Simulation summary

When triclinic ZrHf2Si3N8 (P1) (+1% equibiaxial strain in (010)) is calculated with MACE-MPA-0+D3(BJ) (machine-learned potential), the volume is 11.6 Å³ per atom.

We ran SevenNet-0 (machine-learned potential) on Ru5Cu3 (Im-3m) (at 6 GPa) and found that its volume is 12.9 Å³ per atom.

When monoclinic nickel palladium silicide (NiPdSi2) (P21) is calculated with DFT-PBEsol, the volume is 12.6 Å³ per atom.

We ran DFT-PBE on cubic iron indium carbide (Fe22InC6) (Fm-3m) and found that its volume is 10.1 Å³ per atom.